Cu2AgNi [P4mm], (110)-oriented surface, 7.6 Å thick layer; r2SCAN; surface formation energy 1.5 J/m^2
Ge3Si11 [R3m], neutral germanium-site vacancy (next to 3 Ge and 1 Si), 42-atom cell, Ge-rich growth conditions; PBE (remark: doubtful: it includes the strain energy of another functional's geometry); defect formation energy 1.5 eV